isolated yttrium adatom on Ru(0001) at full hydrogen coverage of the fcc hollows
functional: rev-vdW-DF2
remark: the same calculation in r2SCAN+rVV10 missed its lab check on metal adatoms; the adatom is metastable, as it's lower once it enters or rearranges the surface
adsorption energy from the free atom (negative if bound): -4.821 eV